Calculated properties

Calculations on antifluorite Li2Se with DFT-r2SCAN yield a ΔE for Se(s) release of 4.29 eV per atom and a first-stage gravimetric selenium release capacity of 85.1 %.